Formula & Space group & Case & Method & Theoretical E_g (direct) [eV] \\
\hline
In3AlGa2P6 & P31m, no. 157 & +2% biaxial strain in the (0001) plane, other dimensions held & HSE06@PBE & 1.528 \\
Ge3Hf3N8 & P-6, no. 174 & -2% biaxial strain in the (0001) plane & HSE06@PBE & 2.805 \\
YScAlN3 & C2/m, no. 12 & at 6 GPa & DFT (LDA) & 1.003 \\
InGaAlSb3 & Imm2, no. 44 & -0.5% uniaxial strain along [001] & DFT (PBE) & 0.297 \\